DFT results

## scheelite-type ZrSiO₄, vanadium substituting for Si, 1 in 4
GGA-PBEsol results
net spin moment of the cell: 1 μB
largest spin moment on one atom: 0.735 μB

## Mn₂AlSi [P4/mmm], (110)-oriented surface, 8.1 Å film
GGA-PBEsol results
density of states within about 0.2 eV of the Fermi level: 0.638 states/eV per atom
spin polarisation near the Fermi level: -37.37 %
largest spin moment on one atom: 2.267 μB